According to PET-MAD-S 1.6 (machine-learned potential), the (11-20) surface of LaAgZnAs2 [P3m1] (4.3 Å film) has a surface energy of 0.7 J/m2.
According to WC, the ReSi4Ta (100) surface [C2/m] (d_slab = 4.0 Å) (remark: doubtful: it includes the strain energy of another functional's geometry) has a surface energy of 2.4 J/m2.
At the MACE-MPA-0 (machine-learned potential) level, the MnS2 (001) surface [Pa-3] (d_slab = 11.0 Å) shows a surface energy of 0.8 J/m2.
According to optB88-vdW, the GeN4Si2 (010) surface [P21/m] (d_slab = 4.4 Å) (remark: doubtful: it includes the strain energy of another functional's geometry) has a surface energy of 2.8 J/m2.